Simulation summary

N on O's site next to P on Si's site in HfSiO4 (I41/amd) (charge +1, Cs symmetry) was studied in r2SCAN, where its average P–O bond length over 3 bonds to the defect P equals 1.538 angstrom, its bond length r(N–P) in the defect centre equals 1.626 angstrom and its net spin magnetic moment equals 1 μB.